Simulation summary

| Compound | Space group | Method | Calculated energy band gap [eV] |
|---|---|---|---|
| CaCo2O4 | P21/m | r²SCAN | 1.79 |